First-principles data

With r²SCAN shifted to the HSE06 gap + spin-orbit coupling, we obtain for Rb2LaBiSe4 [P2/m] a long-wavelength index of refraction of 2.63, an optical permittivity ε_opt of 6.90, a 589 nm refractive index of 3.18, a long-wavelength birefringence of 0.270, an optical birefringence at 589 nm of 0.629 and an energy at which direct absorption first reaches 1 per micrometre of 2.10 eV.